Calculations on WC-type NNb (external pressure of 4.5 GPa) with GGA-PBEsol yield a (V − V0)/V0 of -1.293 %. Calculations on cubic InRh (Pm-3m) (same cell size and shape as YRh) with DFT-LDA yield a calculated VBM–CBM gap of 0.00 eV. Experiment gives SZn (F-43m) a longitudinal speed of sound of 5.51 km/s (β), a transverse speed of sound of 2.56 km/s (sphalerite) and a Debye temperature of 315 K (zincblende). Calculations on cubic SZn with MACE-MPA-0 (machine-learned potential) yield a speed of sound (longitudinal, polycrystalline) of 5.294 km/s, a polycrystalline shear wave velocity of 2.782 km/s and a Debye temperature from elastic constants of 340.1 K. Calculations on cubic Mg3PbSe4 (P-43m) with GGA-PBEsol yield an elastic stiffness constant C44 of 3.78 GPa, a Poisson's ratio (Voigt–Reuss–Hill average) of 0.449, a speed of sound (longitudinal, polycrystalline) of 3.403 km/s, a polycrystalline shear wave velocity of 1.034 km/s and a Debye temperature from elastic constants of 114.1 K.